DFT results

With PBEsol, we obtain for NiNb₃ [Pm-3n] a density of states within about 0.2 eV of the Fermi level of 1.139 states/eV per atom, a shear modulus (Hill average) of 85.06 GPa, a Young's modulus (Hill average) of 223.3 GPa, an elastic constant C11 of 375.2 GPa, an elastic constant C12 of 110.1 GPa and an elastic constant C44 of 62.72 GPa. With r2SCAN+rVV10, we obtain for Hf5Cr [P4/mmm] a density of states within about 0.2 eV of the Fermi level of 1.145 states/eV per atom, a spin polarisation near the Fermi level of -21.04 % and a largest spin moment on one atom of 2.567 μB.